compound & symmetry & system & theory & result \\
\hline
HfZr3Pb2As2 & P3m1 & on the lattice of HfZr3Sb2As2 & DFT (PBEsol) & bulk modulus 122 GPa \\
AgGe$_{2}$Te$_{3}$ & #15 & -2% biaxial strain parallel to (010) & DFT (PBEsol) & volume 24.2 Å³ per atom \\
W2FePt9 & P4/mmm & - & DFT (r2SCAN) & elastic constant C13 225.7 GPa; elastic constant C33 358.5 GPa; elastic constant C44 106.2 GPa; largest spin moment on one atom 3.493 μB; Poisson's ratio (Hill average) 0.350; longitudinal speed of sound in a polycrystal 4.444 km/s \\
As$_{3}$B$_{5}$PSb & #160 & +1% biaxial strain parallel to (0001) & MACE-MPA-0 (machine-learned potential) & energy relative to the unstrained cell 2.543 meV/atom; mean in-plane stress, positive in tension 2.858 GPa \\